First-principles data

calcium zinc oxide Ca₃ZnO₄ [Cmmm], p-type carriers by HSE06 + SOC -> Seebeck coefficient α for a doping density of 1e+18/cm³ at 600 K 832 μV/K, Seebeck coefficient α for a doping density of 1e+19/cm³ at 600 K 634 μV/K, Seebeck coefficient α for a doping density of 1e+20/cm³ at 600 K 437 μV/K, Seebeck coefficient α for a doping density of 1e+21/cm³ at 600 K 250 μV/K
strontium hafnium titanium oxide Sr₄HfTi₃O₁₂ [Cmmm], electrons in the conduction band by HSE06 + SOC -> Seebeck coefficient α for a doping density of 1e+18/cm³ at 300 K -524 μV/K, Seebeck coefficient α for a doping density of 1e+19/cm³ at 300 K -325 μV/K, Seebeck coefficient α for a doping density of 1e+20/cm³ at 300 K -131 μV/K, Seebeck coefficient α for a doping density of 1e+21/cm³ at 300 K -40 μV/K
MgSeO₃ [Pnma] by DFT-r2SCAN -> centre of the most intense infrared absorption band 660 cm⁻¹, IR intensity of the most intense mode 588 km/mol, sum of IR intensities 2964 km/mol, highest polar longitudinal optical phonon frequency 823 cm⁻¹
AgSc(SeO₄)₂ [C2/m] by DFT-r2SCAN -> static dielectric constant κ 10